ωB97M-V/SMD//B3LYP-D4 run on aqueous cleavage of the Si-H bond of SiH-H on an edge of a ten-atom cage cut from silicon and capped with H, as on a (100) face (a cluster model of silicon) by HF, 3 added explicit waters, c(etchant) = 1 mol/L, along the associative path (remark: this method missed its lab check) finished: gas-phase electronic contribution to the activation free energy at 25 °C = 78.2 kJ/mol, ΔΔG‡_solv (continuum model, 25 °C) = -38.8 kJ/mol, zero-point vibrational energy (ZPVE) contribution to the Gibbs energy of activation at 25 °C = -8.3 kJ/mol, ΔH_therm contribution to ΔG‡(25 °C) = 3.6 kJ/mol, entropy term (-TΔS) of the free energy barrier at 25 °C = 45.1 kJ/mol
r2SCAN+rVV10 run on borophosphosilicate glass (Si28B6P4O75, B:P:Si = 3:2:14), reaction P-O + NH3 → P-NH2 + H-O of one molecule with one P-O bond, in the product state for a representative 1.57 Å P–O bond, attacked P coordinated by 4 O, leaving O by 1 P and 1 Si at 138° to the bond (remark: the glass is a bond-switching model) finished: partial charge of the attacked phosphorus from Bader analysis = 3.71 e, Bader effective charge of the departing O atom = -1.51 e, partial charge (Bader) on the molecule's N = -1.69 e, partial charge (Bader) on the transferred H = 0.68 e
r2SCAN+rVV10 run on bare W(110), reaction Mo(cht)(CO)3 → C10H7MoO3* + H* (by C-H scission; Mo(cht)(CO)3 = tricarbonyl(cycloheptatriene)molybdenum), 1.13 nm² cell (remark: this method missed its lab check on barriers) finished: energy of the transition state with respect to the separated reactants = -6.11 eV
optB88-vdW//rev-vdW-DF2 run on the reaction SiCH3* → CH3* + Si* on Si-terminated CoSi2(111) (remark: not checked against measurements) finished: surface reaction energy ΔE, each adsorbate in its own cell = 0.33 eV
r2SCAN+rVV10 run on 12-cation-layer α-Al2O3(10-10) slab (corundum, R-3c) in vacuum, planes indexed in a 4.8 Å × 4.8 Å × 13.0 Å cell, peroxide-type O adatom coverage of 2 per 62 Å² cell on each face (remark: not checked against measurements) finished: interlayer spacing between cation layers 1 and 2 (numbered from the surface, averaged over both faces) = 1.452 Å, interlayer spacing between cation layers 2 and 3 (numbered from the surface, averaged over both faces) = 1.400 Å, interlayer spacing between cation layers 3 and 4 (numbered from the surface, averaged over both faces) = 1.344 Å, interlayer spacing between cation layers 4 and 5 (numbered from the surface, averaged over both faces) = 1.388 Å, interlayer spacing between cation layers 5 and 6 (numbered from the surface, averaged over both faces) = 1.360 Å, interlayer spacing between cation layers 6 and 7 (numbered from the surface, averaged over both faces) = 1.378 Å
CCSD(T)//ωB97X-D3(BJ) run on vapor-phase ligand metathesis of Ir(CH2CHCH2)(CO)3 with AlH3 giving IrH(CO)3 and AlH2(CH2CHCH2) (remark: not checked against measurements) finished: 298 K reaction enthalpy = 6.0 kJ/mol
one-shot HSE06 on r2SCAN+rVV10 orbitals and geometries run on freestanding HfO2 membrane with (112) faces and 8 cation layers, derived from the tetragonal P42/nmc polymorph, reference cell for hkl: 3.6 × 3.6 × 5.2 Å, adsorbate loading per face: 1 NH3 per 36 Å² (remark: this method missed its lab check; it may have no barrier to the lower form; sensitive to the arrangement of H; only metastable; the k-mesh can miss a band edge) finished: mean bulk-based ionization potential (IP) of the top and bottom surfaces = 8.14 eV
DFT-PBEsol run on hcp Mg, r2SCAN-optimized geometry finished: average Fermi velocity = 11.5 ×10⁵ m/s